Q: What does rev-vdW-DF2 give for a substitutional Mo impurity at a lattice site 1.9 Å beneath the (100) surface of Pd?
A: The vertical offset of Mo above the highest atoms of the clean substrate is -1.89 Å, the Mo offset from the lattice site is 0.05 Å, the Mo–Pd nearest-neighbour distance is 2.69 Å, the partial charge on Mo from Bader analysis is 1.11 e and the largest host-lattice atomic displacement u_max is 0.05 Å.

Task: estimate the rev-vdW-DF2 result for Mo substituting for one Ti atom at a depth of 4.2 Å in Al-terminated γ-TiAl(110) (hkl relative to the axes of the 4-atom unit cell).
Answer: vertical offset of Mo above the highest atoms of the clean substrate -4.17 Å, Mo offset from the lattice site 0.01 Å, Mo–Ti nearest-neighbour distance 2.73 Å, Mo–Al nearest-neighbour distance 2.82 Å, partial charge on Mo from Bader analysis -1.16 e and largest host-lattice atomic displacement u_max 0.07 Å